## pristine molybdenum (110) substrate, surface Mo atom (bonded to H and 10 Mo, and to 2 C of the adsorbate; 0.1 Å above the adsorbate-free surface's top heavy atom) beside intact adsorbed butanal, adsorption density 0.89 nm⁻²
r2SCAN ΔSCF on r2SCAN+rVV10 geometries results
remark: its lab check passed, but had no case like this
Mo 3d5/2 binding energy (referenced to the Fermi level, calibrated to one measured line): 227.83 eV
Mo 3d5/2 core-level shift with respect to the substrate line: -0.07 eV
initial-state Mo 3d5/2 chemical shift referenced to the substrate signal: 0.04 eV
core-hole screening contribution to the Mo 3d5/2 BE shift relative to the substrate signal: -0.11 eV